vitreous TiSi2O6, one He atom, at one cell's bottleneck, in a ring of 1 Ti, 7 Si and 8 O atoms, centred 1.73 Å from the nearest atom of the undisturbed glass, closest contact He to O 2.40 Å, at the transition state by r²SCAN+rVV10 (remark: a learned potential made the glass) → harmonic wavenumber of the guest with the glass held still (highest mode) 390 cm-1, harmonic wavenumber of the guest with the glass held still (2nd highest mode) 290 cm-1
amorphous La2Si2O7, one triplet O2 molecule, at one cell's bottleneck, centred 1.75 Å from the nearest atom of the undisturbed glass, closest contact O to O 2.45 Å, at the transition state by r²SCAN+rVV10 (remark: a learned potential made the glass; bonds of the glass change; the search can miss sites where the gas takes an electron or reacts; the barrier is only a lower bound for its path; a lower path may be missing) → harmonic wavenumber of the guest with the glass held still (highest mode) 1470 cm-1, harmonic wavenumber of the guest with the glass held still (2nd highest mode) 300 cm-1, harmonic wavenumber of the guest with the glass held still (3rd highest mode) 250 cm-1, harmonic wavenumber of the guest with the glass held still (4th highest mode) 160 cm-1, harmonic wavenumber of the guest with the glass held still (5th highest mode) 120 cm-1
vitreous GeSe2, one H2O molecule, lowest-energy interstitial site of one cell, centre 3.08 Å from the nearest pristine host atom, shortest contact with the host H···Se 2.54 Å, static configuration by r²SCAN+rVV10 (remark: a learned potential made the glass) → harmonic wavenumber of the guest with the glass held still (7th highest mode) 150 cm-1, harmonic wavenumber of the guest with the glass held still (8th highest mode) 140 cm-1, harmonic wavenumber of the guest with the glass held still (9th highest mode) 80 cm-1
vitreous GeO2, one H2 molecule, lowest-energy interstitial site of one cell, centre 2.89 Å from the nearest pristine host atom, shortest contact with the host H···O 2.75 Å, static configuration by r²SCAN+rVV10 (remark: a learned potential made the glass) → harmonic wavenumber of the guest with the glass held still (highest mode) 4330 cm-1, harmonic wavenumber of the guest with the glass held still (2nd highest mode) 370 cm-1, harmonic wavenumber of the guest with the glass held still (3rd highest mode) 320 cm-1, harmonic wavenumber of the guest with the glass held still (4th highest mode) 280 cm-1, harmonic wavenumber of the guest with the glass held still (5th highest mode) 210 cm-1, harmonic wavenumber of the guest with the glass held still (6th highest mode) 140 cm-1
vitreous As2Se3, one CH4 molecule, at one cell's bottleneck, in a ring of 6 As and 5 Se atoms, centred 2.08 Å from the nearest atom of the undisturbed glass, closest contact H to As 2.60 Å, at the transition state by r²SCAN+rVV10 (remark: a learned potential made the glass; one of the path's saddles is unconfirmed, so the barrier may be too low; a lower path may be missing) → harmonic wavenumber of the guest with the glass held still (7th highest mode) 1320 cm-1, harmonic wavenumber of the guest with the glass held still (8th highest mode) 1300 cm-1, harmonic wavenumber of the guest with the glass held still (9th highest mode) 1290 cm-1, harmonic wavenumber of the guest with the glass held still (10th highest mode) 490 cm-1, harmonic wavenumber of the guest with the glass held still (11th highest mode) 330 cm-1, harmonic wavenumber of the guest with the glass held still (12th highest mode) 290 cm-1
vitreous MgAl2O4, one Ar atom, at one cell's bottleneck, in a ring of 4 Al, 1 Mg and 5 O atoms, centred 1.29 Å from the nearest atom of the undisturbed glass, closest contact Ar to Al 2.23 Å, at the transition state by r²SCAN+rVV10 (remark: a learned potential made the glass; bonds of the glass change; a lower path may be missing) → harmonic wavenumber of the guest with the glass held still (highest mode) 390 cm-1, harmonic wavenumber of the guest with the glass held still (2nd highest mode) 250 cm-1
amorphous SiO_x network with stoichiometry x = 1.75 (represented by Si40O70), one He atom, lowest-energy interstitial site of one cell, centre 3.09 Å from the nearest pristine host atom, shortest contact with the host He···O 3.10 Å, static configuration by r²SCAN+rVV10 (remark: the glass is a bond-switching model) → harmonic wavenumber of the guest with the glass held still (highest mode) 100 cm-1, harmonic wavenumber of the guest with the glass held still (2nd highest mode) 70 cm-1, harmonic wavenumber of the guest with the glass held still (3rd highest mode) 60 cm-1
vitreous GeS2, one CO2 molecule, at the transition state in the bottleneck of one simulation cell, centered 1.87 Å from the nearest atom of the unperturbed glass, shortest contact O···S 2.87 Å by r²SCAN+rVV10 (remark: a learned potential made the glass) → harmonic wavenumber of the guest with the glass held still (7th highest mode) 150 cm-1, harmonic wavenumber of the guest with the glass held still (8th highest mode) 140 cm-1
vitreous Zr2Al2O7, one Ne atom, lowest-energy interstitial site of one cell, centre 2.14 Å from the nearest pristine host atom, shortest contact with the host Ne···O 2.36 Å, static configuration by r²SCAN+rVV10 (remark: a learned potential made the glass) → harmonic wavenumber of the guest with the glass held still (highest mode) 300 cm-1, harmonic wavenumber of the guest with the glass held still (2nd highest mode) 240 cm-1, harmonic wavenumber of the guest with the glass held still (3rd highest mode) 200 cm-1
vitreous Nb2O5, one H2O molecule, lowest-energy interstitial site of one cell, centre 2.37 Å from the nearest pristine host atom, shortest contact with the host H···O 1.82 Å, static configuration by r²SCAN+rVV10 (remark: a learned potential made the glass; for the intact gas, which may also react with the glass) → harmonic wavenumber of the guest with the glass held still (highest mode) 3620 cm-1, harmonic wavenumber of the guest with the glass held still (2nd highest mode) 3400 cm-1, harmonic wavenumber of the guest with the glass held still (3rd highest mode) 1570 cm-1, harmonic wavenumber of the guest with the glass held still (4th highest mode) 820 cm-1, harmonic wavenumber of the guest with the glass held still (5th highest mode) 700 cm-1, harmonic wavenumber of the guest with the glass held still (6th highest mode) 490 cm-1